Calculated properties

zircon-type hafnium silicate, antimony incorporated on the silicon sublattice (Sb<sub>Si</sub>), substitution level 1/8 by r²SCAN -> energy of substitution 8.3 eV
Si4CGe3 (R3m), Co substituting for Si (next to 1 C), 1 in 16 by MACE-MPA-0 (machine-learned potential) -> energy of substitution 0.4 eV